Simulation summary

crystal & system & functional & remark & minimum interatomic distance to Co [Å] \\
\hline
Co interstitial in a-Y2O3 & charge -1, mean over cells' lowest sites & r2SCAN meta-GGA & this method missed its lab check; a learned potential made the glass; charge or spin leaves the guest in some cells & 1.91 \\